Calculated properties

1. Fe3Pd13 [P4/mmm], element: N: r2SCAN average binding energy Eb of N inserted into the lattice voids -1.04 eV, volume expansion upon N insertion 6.9 %, moles of N atoms taken up per mole of host formula units 2, ΔE vs. competing phases (N-filled host) 129 meV per atom, absolute value of the volume change per inserted nitrogen atom 8.02 Å^3
2. Ba2PaBi3 [C2/m], element: N: r2SCAN average binding energy Eb of N inserted into the lattice voids 2.01 eV, volume expansion upon N insertion 0.0 %, ΔE vs. competing phases (N-filled host) 179 meV per atom